r2SCAN+rVV10 run on WCl6/cubic TaN(100) adsorption system (bare surface, distorted), adsorbed without dissociation, 0.65/nm² (remark: the thin slab distorts; the surface is metastable, as it has a lower form; at best metastable, as a reacted form is lower in r2SCAN+rVV10) finished: shortest bond from adsorbate Cl to surface Ta = 2.48 Å, shortest bond from adsorbate W to surface N = 2.15 Å, largest change in W-Cl bond length on adsorption = 0.263 Å